First-principles data

amorphous SiO2 with 2.1 OSiMe3 and 2.1 OH per nm², band of the rock of CH3 bonded to Si (the 3rd highest in wavenumber of 3 such; 4 modes per cell), 1.5 nm² cell by rev-vdW-DF2 (remark: not checked against measurements; one small patch, and a learned potential made the glass) -> surface-normal component of the infrared intensity per cell 0.1 km/mol